DFT results

r2SCAN predicts that the (10-10) surface of BaSr2PN (P63/mmc) has an ionization potential of 2.31 eV.
r2SCAN predicts that the (0001) surface of ilmenite-type MgGeO3 (R-3) has an ionization potential of 5.84 eV.
r2SCAN predicts that the (010) surface of GaP2 (Cmc21) has an ionization potential of 5.66 eV.
r2SCAN+rVV10 predicts that the (100) surface of Cs3AlBi2 (Pbca) has an ionization potential of 1.88 eV.